Computed values

## α-cristobalite SiO2(101) slab terminated with F at an areal density of 4.9 nm⁻², etch step (*O)2SiF2 + CF3(g) → (*O)SiF2• + *OCF3 (CF3• breaking the Si-O back bond, from the O side; once the site has reacted with 1 HF), 1.63 nm² cell
r²SCAN+rVV10 results
remark: other bonds change too
O-C distance at the transition state (a bond that the reaction forms): 2.04 Å
Si-O distance at the transition state (a bond that the reaction breaks): 1.73 Å
lower bound on the transition state's imaginary frequency: 249 cm-1